Compound, Space group, Method, Remark, "Energy of mixing ΔE_mix (reference states: ThRhAl and ThRhGa, both in space group P-62m) [meV atom⁻¹]"
Th-Rh-Al-Ga compound Th3Rh3Al2Ga, #38, r²SCAN+rVV10, doubtful: it includes the strain energy of another functional's geometry, -3.115